First-principles data

Calculations on Zn substituting for Ga in luzonite-type Ga3InP4 in P-43m (1 in 12) with PBE+D4 (remark: doubtful: it includes the strain energy of another functional's geometry) yield a ΔE_sub of 0.80 eV.
With PET-OMat-S+D3(BJ) (machine-learned potential), we obtain for Ga replacing Si (Ga_Si) in SiC in #44 (doped at 1 in 16, biaxially strained by -3% in the (110) plane) a ΔE_sub of 2.67 eV.
With SevenNet-0 (machine-learned potential), we obtain for Tl replacing Cd (Tl_Cd) in cadmium tin sulfide CdSnS3 in #148 (1 of 6 replaced) a ΔE_sub of 0.73 eV.
With vdW-DF-cx, we obtain for Si substituting for Ga (site 2 of 2) in MgGa2GeN4 in I-4 (1 in 10) (remark: doubtful: it includes the strain energy of another functional's geometry) a ΔE_sub of -0.25 eV.
With MACE-MPA-0 (machine-learned potential), we obtain for Hf substituting for Sc (site 2 of 2) in ScAl3N4 in Cm (1 in 4) a ΔE_sub of 0.24 eV.
Calculations on vanadium replacing Si (site 1 of 2) in GeSi2N4 in #11 (1 of 8 replaced) with PET-OMat-S (machine-learned potential) yield a ΔE_sub of 1.75 eV.
Calculations on a substitutional La dopant (La_Li) in Li in #229 (1 of 54 replaced) with GGA-PBE yield a ΔE_sub of 0.81 eV.
Calculations on Ti replacing La (Ti_La) in CuLaOSe in #129 (1 of 8 replaced) with GGA-PBEsol yield a ΔE_sub of 2.70 eV.